Si0.5Ge0.5(100), with OH on each dimer's Si and H on its Ge, on alternate sides of the row, after replacing 0.8 OH per nm² by F, reaction OH(surface) + HF(g) → F(surface) + H2O(g), 1.23 nm² cell | rev-vdW-DF2//r²SCAN+rVV10 (remark: r2SCAN+rVV10 missed its lab check on metals; one random arrangement of the alloy) | ΔEr averaged over coverage from 0 to this value: -0.38 eV
gas-phase reaction [Ti(NH2)4]2 → 2 Ti(NH2)4 | a collision-limit estimate on ωB97M-V//PBE0-D3(BJ) (remark: not checked against measurements; unsure, as CCSD(T) disagrees; at the collision or kT/h limit) | maximum possible log10 k∞ at 400 °C, k∞ in s⁻¹: 13.1
silicon-I, vacancy paired with O at an interstitial site, charge +1, spin 1/2, about C2v symmetry, nucleus: Si with 4 Si at 2.33 to 2.38 Å, 2.33 Å from the atom with the most spin, mean of 2 alike | r²SCAN on HSE06 geometries | net unpaired spin inside the atomic Voronoi polyhedron: 0.001 electrons
hcp Re (30-34)[1-210] symmetric tilt grain boundary | r2SCAN (remark: not checked against measurements) | bulk work of separation W_sep for the same planes as the GB: 7.23 J m-2